Computed values

| Crystal | Space group | Theory | Result |
|---|---|---|---|
| Y6CN2S3 | #12 | r²SCAN | interband ε2 (3 eV) 3.0; interband ε2 (5 eV) 5.7 |
| SrPt12B6 | #166 | r²SCAN | interband ε2 (0.5 eV) 49; interband ε2 (0.75 eV) 47; interband ε2 (1 eV) 29; interband ε2 (1.25 eV) 29; interband ε2 (1.5 eV) 22; interband ε2 (2 eV) 19 |
| LaScGa4 | #191 | r²SCAN | interband ε2 (3 eV) 16; interband ε2 (5 eV) 8.9 |
| Hf4GaAlC2 | #187 | r²SCAN | interband ε2 (0.5 eV) 26; interband ε2 (0.75 eV) 19; interband ε2 (1 eV) 18; interband ε2 (1.25 eV) 16; interband ε2 (1.5 eV) 18; interband ε2 (2 eV) 16 |
| RhIrGa2 | #123 | r²SCAN | interband ε2 (0.5 eV) 25; interband ε2 (0.75 eV) 23; interband ε2 (1 eV) 23; interband ε2 (1.25 eV) 22; interband ε2 (1.5 eV) 17; interband ε2 (2 eV) 16 |
| YCuGa2 | Cmcm | r²SCAN | interband ε2 (3 eV) 11; interband ε2 (5 eV) 8.9 |
| Rh5ZnGa4 | #123 | r²SCAN | interband ε2 (0.5 eV) 20; interband ε2 (0.75 eV) 16; interband ε2 (1 eV) 20; interband ε2 (1.25 eV) 22; interband ε2 (1.5 eV) 20; interband ε2 (2 eV) 16 |
| Sr2MgZn4Ge3 | #115 | r²SCAN | interband ε2 (0.5 eV) 17; interband ε2 (0.75 eV) 14; interband ε2 (1 eV) 20; interband ε2 (1.25 eV) 15; interband ε2 (1.5 eV) 20; interband ε2 (2 eV) 22 |
| Zr6In5Sn | #71 | r²SCAN | interband ε2 (0.5 eV) 24; interband ε2 (0.75 eV) 17; interband ε2 (1 eV) 16; interband ε2 (1.25 eV) 20; interband ε2 (1.5 eV) 21; interband ε2 (2 eV) 17 |
| SrIrCuGa | R3m | r²SCAN | interband ε2 (3 eV) 8.0; interband ε2 (5 eV) 3.6 |
| Zr2BiP | #194 | r²SCAN | interband ε2 (0.5 eV) 55; interband ε2 (0.75 eV) 44; interband ε2 (1 eV) 33; interband ε2 (1.25 eV) 27; interband ε2 (1.5 eV) 21; interband ε2 (2 eV) 18 |
| Cr2MnAl | P4mm | r²SCAN | interband ε2 (0.5 eV) 27; interband ε2 (0.75 eV) 22; interband ε2 (1 eV) 16; interband ε2 (1.25 eV) 18; interband ε2 (1.5 eV) 22; interband ε2 (2 eV) 19 |
| Sc2ZnN | #63 | r²SCAN | interband ε2 (3 eV) 7.9; interband ε2 (5 eV) 7.7 |
| La4SbTeS2 | Imma | r²SCAN+rVV10 | interband ε2 (3 eV) 6.6; interband ε2 (5 eV) 7.2 |
| ScZr2Ni | #63 | r²SCAN | interband ε2 (3 eV) 14; interband ε2 (5 eV) 7.8 |
| Cu3AuZn2 | #15 | r²SCAN | interband ε2 (3 eV) 9.2; interband ε2 (5 eV) 4.7 |
| CaSc5Au6 | #71 | r²SCAN | interband ε2 (0.5 eV) 88; interband ε2 (0.75 eV) 26; interband ε2 (1 eV) 14; interband ε2 (1.25 eV) 9.2; interband ε2 (1.5 eV) 7.0; interband ε2 (2 eV) 6.0 |
| Ni3Zn2Al | #164 | r²SCAN | interband ε2 (3 eV) 5.2; interband ε2 (5 eV) 7.1 |
| ordered Sn0.75Ge0.25 | #115 | r²SCAN | interband ε2 (0.5 eV) 5.0; interband ε2 (0.75 eV) 7.7; interband ε2 (1 eV) 12; interband ε2 (1.25 eV) 18; interband ε2 (1.5 eV) 16; interband ε2 (2 eV) 14 |
| La2In8Ga | P4/mmm | r²SCAN | interband ε2 (0.5 eV) 124; interband ε2 (0.75 eV) 74; interband ε2 (1 eV) 56; interband ε2 (1.25 eV) 41; interband ε2 (1.5 eV) 32; interband ε2 (2 eV) 20 |
| La3P2S | #71 | r²SCAN+rVV10 | interband ε2 (3 eV) 5.5; interband ε2 (5 eV) 6.9 |
| Zr2CrRh | #123 | r²SCAN | interband ε2 (0.5 eV) 84; interband ε2 (0.75 eV) 68; interband ε2 (1 eV) 54; interband ε2 (1.25 eV) 39; interband ε2 (1.5 eV) 35; interband ε2 (2 eV) 23 |
| TaRhPd | #63 | r²SCAN | interband ε2 (3 eV) 25; interband ε2 (5 eV) 14 |
| BiAlSe2 | R-3m | r²SCAN+rVV10 | interband ε2 (3 eV) 9.4; interband ε2 (5 eV) 5.7 |